Computed values

We ran LAK on a neutral Ga antisite on the Mg site in GaMgPd2 [Fm-3m] (32-atom simulation cell) and found that its DOS within ~0.4 eV of EF is 0.361 states/eV per atom.